First-principles data

Calculations on Tb₃PdGe₃ (C2/m, monoclinic) with r²SCAN yield a formation energy per atom of -1.0 eV per atom.